Calculated properties

reaction SiCl3(OCH2CF3)(g) → SiCl3(g) + OCH2CF3(g) / ωB97M-V//ωB97X-D3(BJ) (remark: not checked against measurements) / BDE at 0 K: 5.03 eV
monoclinic ZrO2 in P21/c, interstitial H, charge 0, spin 1/2, about C1 symmetry, nucleus: Zr with 7 O at 2.13 to 2.26 Å and 1 H at 2.36 Å, with the most spin / PBEsol on HSE06 geometries (remark: this charge is never the stable one) / atomic spin population (Voronoi partitioning): 0.263 electrons
an intermediate of the gas-phase reaction Hf(CH3O)3Cp + HOSiH2OSiH2OH → Hf(OSiH2OSiH2OH)(CH3O)2Cp + CH3OH, singlet, whose only reacting bonds are the old Hf-O and the old H-O and the new Hf-O and the new H-O, off the path; path: direct proton transfer from the second OH; second reactant: a molecular model of a pair of neighbouring silanols; surface modeled: silica / ωB97X-D3(BJ) / entropy relative to the separated reactants at 298 K and 1 bar: -252.0 J/(mol K) / additional inter-reactant Hf–O bond distance: 2.06 Å / MBO(Hf–O) for the additional bond between reactants 1 and 2: 0.72 / Hirshfeld charge of the first reactant fragment: 0.12 e
wurtzite GaN:Si with 6.25% cation-site substitution and 2.08% of cation sites vacant for charge compensation, no applied stress, one quasirandom Ga44Si3N48 supercell, single-domain homogeneous reversal by way of the h-BN-type structure / r2SCAN+rVV10 / mean anion displacement relative to the cations: 1.274 Å / effective charge per anion over the polarization reversal path: -2.97 e
siloxane-bridged (0001) surface of α-quartz SiO2, initially bare, after substitution of 2 Cl for each of 3.5 O atoms per nm², 1.44 nm² surface cell / r2SCAN+rVV10 (remark: a rebuilt layer, which a real surface needn't reach; from a provisional projection) / mean Si–O back-bond ICOHP on the unmodified surface (bonds that stay intact, surface Si later lifted and bonded to 1 added Cl): -9.12 eV / mean ICOHP after surface treatment for the intact silicon–oxygen back bonds of a lifted surface Si attached to 1 added Cl: -8.78 eV
amorphous In-Zn oxide (In:Zn = 1:1), O atom (bonded to 3 In and 1 Zn; 3.65 Å from the defect) at interstitial H (charge -1; as a hydroxyl; nearest metals Zn at 2.3 Å, In at 2.5 Å, In at 2.6 Å, In at 2.8 Å and In at 2.8 Å) / HSE06 on r2SCAN geometries (remark: such values missed their lab check; a learned potential made the glass; metals trap two of the electrons, and in HSE06 such forms are almost never as stable as charge +1; includes a lasting rearrangement of the glass) / electric quadrupole coupling constant C_Q of the O-17 nucleus: -1.04 MHz
an O vacancy near the interface of SiO2 on Si3N4, 5.1 Å into the amorphous SiO2 from interface 1, at a site bonded to 2 Si, Fermi level at the VBM of amorphous Si3N4, against O2 molecules / DFT-HSE06 (remark: one site in one model; includes a wider rearrangement of the stack; not checked against measurements) / E_form(q = +1): 4.48 eV
the gas-phase dissociation SiCpCl2⁺ → SiCpCl⁺ + Cl / ωB97M-V//ωB97X-D3(BJ) (remark: not checked against measurements) / dissociation energy at 0 K: 4.16 eV
dissociative electron ionisation of an isolated AlCl2(NiPr2) molecule into AlCl2⁺, neutral NiPr2 and 2 outgoing electrons / ωB97M-V//ωB97X-D3(BJ) (remark: not checked against measurements) / thermochemical threshold at 0 K: 11.74 eV
α-aluminum(III) oxide, O vacancy defect, net magnetization 1 μB (q = +1), 0 μB (q = 0) / DFT-r2SCAN (remark: such energies were too low in their lab check) / Eem for electron capture at q = +1 (vertical, if radiative): 2.24 eV / optical ionization energy (vertical) for electron detrapping from charge 0: 5.47 eV / photon energy of vertical emission on hole capture at charge 0, if radiative: 1.68 eV / Franck-Condon photoionization energy for hole release from charge +1: 4.91 eV
amorphous InGaZnO4 of low density (5.53 g/cm³), O vacancy holding one H (charge 0; with one electron trapped on metals) / DFT-r2SCAN (remark: not checked against measurements; a learned potential made the glass; such forms are almost never the stable ones; some sites may ionize in a larger cell) / standard deviation of the full EPR spectrum due to In, Ga and H hyperfine coupling, averaged over 16 sites: 447.5 mT / total In, Ga and H hyperfine broadening of the ESR signal (1σ), lowest of 16 sites: 55.9 mT / highest root-mean-square width of the overall ESR hyperfine envelope from In, Ga and H nuclei among 16 sites: 882.0 mT / 1σ variation in the total rms hyperfine broadening of the ESR spectrum by In, Ga and H nuclei over 16 sites: 186.4 mT
Sc-doped wurtzite GaN with Sc on 16.7% of cation sites, filling adjacent (0001) planes one after another, mechanically free, Ga40Sc8N48 cell, homogeneous polarity inversion along the layered hexagonal pathway / DFT-PBEsol (remark: the same calculation in r2SCAN+rVV10 missed its lab check; real films switch at far lower fields) / homogeneous-switching coercive field from the path's steepest slope, forward: 35.6 MV/cm / homogeneous-switching coercive field from the path's steepest slope, backward: 35.7 MV/cm
rock-salt-structured MgO with Mg-site Be substitution (4 in 16 f.u.), single quasirandom configuration, fully relaxed at zero pressure / r2SCAN+rVV10 (remark: not checked against measurements) / energy ΔE relative to a phase-separated mixture of 0.75 MgO (B1) and 0.25 BeO (B4): 294.7 meV per formula unit
TiO2 (anatase, 8 f.u.) with Ti partially replaced by 1 Ca and 2 Ta, lowest-energy configuration found, zero stress, space group P1 / r2SCAN+rVV10 (remark: not checked against measurements) / ECN of Ta: 5.9 / maximum atomic displacement of Ta relative to its ideal position: 0.18 Å / average Ca–ligand bond length: 2.275 Å / shortest Ca bond length: 2.186 Å / ECN of Ca: 5.7 / maximum atomic displacement of Ca relative to its ideal position: 0.09 Å
the gas-phase dissociative ionization e⁻ + MoF5(OH) → MoF4(OH)⁺ + F + 2 e⁻ / ωB97M-V//ωB97X-D3(BJ) (remark: not checked against measurements; a structure keeps a stray imaginary mode) / thermochemical threshold at 0 K: 12.99 eV
C54 TiSi2 in Fddd, Ru migration by the vacancy mechanism, path: the lowest for long-range travel along one line, on Ti's site, paired with a vacancy of Ti / DFT-r2SCAN (remark: a rival form or path lies close; not checked against measurements) / activation volume for migration (positive when the barrier increases with pressure): 9.5 Å3 / dE_m/dε for in-plane biaxial strain, (001) plane (ε > 0 in tension): -141 meV/% / change in migration barrier per unit tensile strain, uniaxial stress along [100]: -69 meV/%
SiBr3* dissociation to SiBr2* + Br* at the (110) surface of tungsten / r2SCAN+rVV10//rev-vdW-DF2 (remark: the same calculation in rev-vdW-DF2 missed its lab check; a reactant or product has no intact minimum; further bonds break past the saddle) / reaction barrier measured from the adsorbed reactant: 0.00 eV
AlCu3 in Pmmn, freestanding 0.21-nm-thick (100)-oriented thin film, 1 atomic plane, in the a < b setting / DFT-r2SCAN (remark: not checked against measurements) / per-atom excess energy E_exc vs. bulk (0 K): 0.933 eV atom⁻¹ / excess energy per unit nominal surface area at 0 K: 1.30 J/m²
electron-induced dipolar dissociation of gaseous C2H5Cl into Cl⁻ and C2H5⁺, parent molecule: chloroethane / PBE0-D3(BJ)//ωB97X-D3(BJ) (remark: not checked against measurements) / thermochemical threshold at 0 K: 8.18 eV
uncharged aqueous species [In(C2H6O7P2)(OH)(H2O)3], octahedral, singlet, ligand bound by 2 phosphoryl O, protonated at alcohol O and phosphoryl O ×2; ligand, in any protonation state: 1-hydroxyethane-1,1-diphosphonate / ωB97M-V/SMD//B3LYP-D4 with no outer waters / highest occupied molecular orbital (HOMO) energy: -9.692 eV / E_LUMO (possibly a diffuse state): 0.173 eV / gas-to-solution transfer energy (continuum solvent model): -349.6 kJ mol⁻¹ / total dipole μ_tot: 29.36 D
clean p(2×2)-reconstructed Si(100) surface with asymmetric (buckled) dimers after uptake of 6.8 Br atoms/nm², removal of one surface atom as SiBr(g), 1.18 nm² surface cell / rev-vdW-DF2//r2SCAN+rVV10 (remark: not checked against measurements; an upper bound) / energy cost of removal at the easiest site found, with any ligands abstracted from the surface: 5.69 eV
a single Cu adatom on Mo(110) with Ag in a quarter of its top layer / r2SCAN+rVV10 (remark: this method missed its lab check on metal adatoms; the added element's arrangement is assumed) / adatom adsorption energy E_ads (gas-phase atom as zero, negative if bound): -3.789 eV
5-atom Mo cluster on TiN(111), with a full layer of O in the places of the next N, and H on one O in three, most stable three-dimensional or standing geometry / r2SCAN+rVV10 (remark: an idealized termination) / minimum Mo–Mo distance within the cluster: 2.29 Å / shortest bond length to surface O: 2.10 Å / net Bader charge of the cluster: 1.50 e / total Hirshfeld spin moment of the cluster: 0.1 μ_B / cluster–support adhesion energy, E_adh (gas-phase cluster fixed in the adsorbed geometry as reference, positive for binding): 4.84 eV
gaseous FeCpEt(CO)⁻, doublet, rearranged, anion of: carbonyl(cyclopentadienyl)(ethyl)iron / B2GP-PLYP-D3(BJ)//ωB97X-D3(BJ) (remark: spin-contaminated) / electronic spin-state splitting E_quartet − E_doublet: 0.08 eV